Calculated properties

At the PBEsol level, the anatase polymorph of TiO2 (epitaxial (001) film at -3% misfit strain, I41/amd symmetry, undistorted anatase axes with a ≤ b, single-domain state at 0 K, strain held fixed) (remark: the same calculation in r2SCAN+rVV10 missed its lab check) shows a permittivity between fields of ±1 MV/cm (normal to the film) of 28.2, a polarization induced by 1 MV/cm (normal to the film) of 2.41 μC/cm² and an energy density stored at 1 MV/cm (normal to the film) of 1.21 J/cm³.